{"formula": "CrSrLi2O4", "sg": "I-42m", "xc": "PBEsol", "remark": "doubtful", "hole mass (harmonic mean over directions) [m_e]": 5.051}